According to DFT-r2SCAN, YCBr (space group #12) has an E_form of -1.30 eV/atom.
According to DFT-r2SCAN, PaSi (space group #63) has an E_form of -0.46 eV/atom.
According to DFT-r2SCAN, Ru2AlSi (space group Fm-3m) has an E_form of -0.76 eV/atom.
At the DFT-r2SCAN level, KGa3 (space group #119) shows an E_form of -0.23 eV/atom.
At the DFT-r2SCAN level, Ag2InGaS4 (space group #82) shows an E_form of -0.60 eV/atom.
At the HSE06+D3 level, Ge2SbSeBr2 (space group P-3m1) shows an E_form of -0.29 eV/atom.
At the DFT-r2SCAN level, TlPb2Nb3O10 (space group #26) shows an E_form of -2.35 eV/atom.
According to r²SCAN+rVV10, CsInSiO4 (space group #33) has an E_form of -2.41 eV/atom.
According to DFT-r2SCAN, SrGeN2 (space group #19) has an E_form of -0.71 eV/atom.
According to DFT-r2SCAN, ThCuSi (space group P-6m2) has an E_form of -0.68 eV/atom.
At the r²SCAN+U level, ilmenite CoTiO3 shows an E_form of -2.51 eV/atom. When it is measured, the formation enthalpy is -291.5 kcal/mol (298 K).
According to DFT-r2SCAN, Y2Ag (space group I4/mmm) has an E_form of -0.19 eV/atom.
At the DFT-PBEsol level, Ga2S3 (space group #5) shows an E_form of -0.67 eV/atom. When Ga2S3 (Cc) is measured, the formation enthalpy is -122.8 kcal/mol (298 K).
At the r²SCAN+rVV10 level, Sn2SbPS6 (space group Cmc21) shows an E_form of -0.33 eV/atom.
According to DFT-r2SCAN, Ca2Cu (space group Pnma) has an E_form of -0.08 eV/atom.
According to DFT-r2SCAN, Bi2ZnTiO6 (space group I4mm) has an E_form of -1.94 eV/atom.
At the DFT-PBEsol level, TlTa(BO3)2 (space group #148) shows an E_form of -2.38 eV/atom.
According to DFT-HSE06, SrIn2O4 (space group #227) has an E_form of -1.98 eV/atom.
According to optB88-vdW, HfNbTe (space group #129) has an E_form of -0.45 eV/atom.
At the r²SCAN+rVV10 level, NaInSnTe4 (space group #82) shows an E_form of -0.47 eV/atom.
At the DFT-PBEsol level, Hf2Re (space group #139) shows an E_form of -0.18 eV/atom.
According to DFT-r2SCAN, Ca3La3(BO3)5 (space group #186) has an E_form of -3.27 eV/atom.
At the r²SCAN+rVV10 level, KSrPSe3S (space group #62) shows an E_form of -1.21 eV/atom.
According to optB86b-vdW, Ca4(SeO3)Se3 (space group #160) has an E_form of -2.00 eV/atom.